DFT results

| Crystal | Symmetry | Theory | Result |
|---|---|---|---|
| IrCu5Ga2 | Pbam | r²SCAN | imaginary part of the interband dielectric function at 0.5 eV 70; imaginary part of the interband dielectric function at 0.75 eV 64; imaginary part of the interband dielectric function at 1 eV 47; imaginary part of the interband dielectric function at 1.25 eV 46; imaginary part of the interband dielectric function at 1.5 eV 31; imaginary part of the interband dielectric function at 2 eV 18 |
| BaInGa | P-6m2 | r²SCAN | imaginary part of the interband dielectric function at 3 eV 12; imaginary part of the interband dielectric function at 5 eV 7.2 |
| ZrIrPdGa | I-4m2 | r²SCAN | imaginary part of the interband dielectric function at 3 eV 18; imaginary part of the interband dielectric function at 5 eV 13 |
| La5HgTe4 | I4/m | r2SCAN+rVV10 | imaginary part of the interband dielectric function at 0.5 eV 37; imaginary part of the interband dielectric function at 0.75 eV 39; imaginary part of the interband dielectric function at 1 eV 29; imaginary part of the interband dielectric function at 1.25 eV 16; imaginary part of the interband dielectric function at 1.5 eV 11; imaginary part of the interband dielectric function at 2 eV 5.3 |
| Ba2Cu2As3 | Cmcm | r2SCAN+rVV10 | imaginary part of the interband dielectric function at 3 eV 11; imaginary part of the interband dielectric function at 5 eV 7.1 |
| LaGdO2 | R-3m | r²SCAN | imaginary part of the interband dielectric function at 3 eV 2.9; imaginary part of the interband dielectric function at 5 eV 1.1 |
| LaAu2AlSi | P4/nmm | r²SCAN | imaginary part of the interband dielectric function at 0.5 eV 49; imaginary part of the interband dielectric function at 0.75 eV 30; imaginary part of the interband dielectric function at 1 eV 21; imaginary part of the interband dielectric function at 1.25 eV 14; imaginary part of the interband dielectric function at 1.5 eV 11; imaginary part of the interband dielectric function at 2 eV 14 |
| VB3 | C2/m | r²SCAN | imaginary part of the interband dielectric function at 0.5 eV 34; imaginary part of the interband dielectric function at 0.75 eV 25; imaginary part of the interband dielectric function at 1 eV 25; imaginary part of the interband dielectric function at 1.25 eV 31; imaginary part of the interband dielectric function at 1.5 eV 28; imaginary part of the interband dielectric function at 2 eV 25 |
| Sc4Ru2CuAl | R-3m | r²SCAN | imaginary part of the interband dielectric function at 0.5 eV 53; imaginary part of the interband dielectric function at 0.75 eV 44; imaginary part of the interband dielectric function at 1 eV 30; imaginary part of the interband dielectric function at 1.25 eV 17; imaginary part of the interband dielectric function at 1.5 eV 14; imaginary part of the interband dielectric function at 2 eV 13 |
| MgIrZnSi | P-3m1 | r²SCAN | imaginary part of the interband dielectric function at 3 eV 12; imaginary part of the interband dielectric function at 5 eV 11 |
| HfPtAu | P4/mmm | r²SCAN | imaginary part of the interband dielectric function at 3 eV 18; imaginary part of the interband dielectric function at 5 eV 15 |
| Y2NiC4 | Ibam | r²SCAN | imaginary part of the interband dielectric function at 0.5 eV 29; imaginary part of the interband dielectric function at 0.75 eV 23; imaginary part of the interband dielectric function at 1 eV 21; imaginary part of the interband dielectric function at 1.25 eV 17; imaginary part of the interband dielectric function at 1.5 eV 16; imaginary part of the interband dielectric function at 2 eV 12 |
| BaSrPt2 | Amm2 | r²SCAN | imaginary part of the interband dielectric function at 0.5 eV 29; imaginary part of the interband dielectric function at 0.75 eV 18; imaginary part of the interband dielectric function at 1 eV 16; imaginary part of the interband dielectric function at 1.25 eV 18; imaginary part of the interband dielectric function at 1.5 eV 17; imaginary part of the interband dielectric function at 2 eV 12 |
| In2Ga2Sn | P4/mbm | r²SCAN | imaginary part of the interband dielectric function at 3 eV 6.5; imaginary part of the interband dielectric function at 5 eV 1.6 |
| Ni2CuGe4 | R-3m | r²SCAN | imaginary part of the interband dielectric function at 0.5 eV 81; imaginary part of the interband dielectric function at 0.75 eV 37; imaginary part of the interband dielectric function at 1 eV 27; imaginary part of the interband dielectric function at 1.25 eV 31; imaginary part of the interband dielectric function at 1.5 eV 28; imaginary part of the interband dielectric function at 2 eV 19 |
| ZrNbAl | I4/mmm | r²SCAN | imaginary part of the interband dielectric function at 3 eV 17; imaginary part of the interband dielectric function at 5 eV 8.6 |
| niobium arsenide | I4_1md | r²SCAN | imaginary part of the interband dielectric function at 3 eV 16; imaginary part of the interband dielectric function at 5 eV 14 |
| BaYSn2 | P4/mmm | r²SCAN | imaginary part of the interband dielectric function at 3 eV 12; imaginary part of the interband dielectric function at 5 eV 7.0 |
| BaRh2GaSn | I4mm | r²SCAN | imaginary part of the interband dielectric function at 0.5 eV 29; imaginary part of the interband dielectric function at 0.75 eV 22; imaginary part of the interband dielectric function at 1 eV 22; imaginary part of the interband dielectric function at 1.25 eV 27; imaginary part of the interband dielectric function at 1.5 eV 22; imaginary part of the interband dielectric function at 2 eV 16 |
| Ni2Pt3Au | P4/mmm | r²SCAN | imaginary part of the interband dielectric function at 3 eV 11; imaginary part of the interband dielectric function at 5 eV 5.0 |
| MgRuIn4 | I4/mcm | r²SCAN | imaginary part of the interband dielectric function at 0.5 eV 68; imaginary part of the interband dielectric function at 0.75 eV 42; imaginary part of the interband dielectric function at 1 eV 34; imaginary part of the interband dielectric function at 1.25 eV 27; imaginary part of the interband dielectric function at 1.5 eV 24; imaginary part of the interband dielectric function at 2 eV 18 |
| SrLaPdAg | Amm2 | r²SCAN | imaginary part of the interband dielectric function at 0.5 eV 52; imaginary part of the interband dielectric function at 0.75 eV 34; imaginary part of the interband dielectric function at 1 eV 24; imaginary part of the interband dielectric function at 1.25 eV 17; imaginary part of the interband dielectric function at 1.5 eV 14; imaginary part of the interband dielectric function at 2 eV 12 |
| Zr2Cu5Zn5 | Pmmm | r²SCAN | imaginary part of the interband dielectric function at 0.5 eV 74; imaginary part of the interband dielectric function at 0.75 eV 50; imaginary part of the interband dielectric function at 1 eV 39; imaginary part of the interband dielectric function at 1.25 eV 37; imaginary part of the interband dielectric function at 1.5 eV 27; imaginary part of the interband dielectric function at 2 eV 15 |
| BaSrInGa | Amm2 | r²SCAN | imaginary part of the interband dielectric function at 0.5 eV 28; imaginary part of the interband dielectric function at 0.75 eV 25; imaginary part of the interband dielectric function at 1 eV 17; imaginary part of the interband dielectric function at 1.25 eV 17; imaginary part of the interband dielectric function at 1.5 eV 19; imaginary part of the interband dielectric function at 2 eV 15 |
| ScCu2Ga3 | Immm | r²SCAN | imaginary part of the interband dielectric function at 3 eV 16; imaginary part of the interband dielectric function at 5 eV 8.3 |
| LaYNiPt | Amm2 | r²SCAN | imaginary part of the interband dielectric function at 3 eV 11; imaginary part of the interband dielectric function at 5 eV 7.3 |
| YSc4S6 | Cmcm | r²SCAN | imaginary part of the interband dielectric function at 3 eV 1.3; imaginary part of the interband dielectric function at 5 eV 7.8 |
| SrCa2Zn6 | P6/mmm | r²SCAN | imaginary part of the interband dielectric function at 0.5 eV 50; imaginary part of the interband dielectric function at 0.75 eV 19; imaginary part of the interband dielectric function at 1 eV 19; imaginary part of the interband dielectric function at 1.25 eV 21; imaginary part of the interband dielectric function at 1.5 eV 17; imaginary part of the interband dielectric function at 2 eV 5.9 |
| MoCr5Si2 | P-4m2 | r²SCAN | imaginary part of the interband dielectric function at 3 eV 23; imaginary part of the interband dielectric function at 5 eV 9.9 |
| HfNbMn2 | I4/mmm | r²SCAN | imaginary part of the interband dielectric function at 0.5 eV 37; imaginary part of the interband dielectric function at 0.75 eV 38; imaginary part of the interband dielectric function at 1 eV 27; imaginary part of the interband dielectric function at 1.25 eV 27; imaginary part of the interband dielectric function at 1.5 eV 29; imaginary part of the interband dielectric function at 2 eV 39 |
| Ag2SnSe3 | Imm2 | r2SCAN+rVV10 | imaginary part of the interband dielectric function at 3 eV 4.1; imaginary part of the interband dielectric function at 5 eV 6.4 |
| CaRh2In3 | Cmcm | r²SCAN | imaginary part of the interband dielectric function at 0.5 eV 95; imaginary part of the interband dielectric function at 0.75 eV 43; imaginary part of the interband dielectric function at 1 eV 21; imaginary part of the interband dielectric function at 1.25 eV 15; imaginary part of the interband dielectric function at 1.5 eV 11; imaginary part of the interband dielectric function at 2 eV 13 |